DFT results

Sb2Te2S (No. 160) / rev-vdW-DF2 / K_0 44 GPa
Mo3Pt (No. 221) / DFT (PBE) / K_0 264 GPa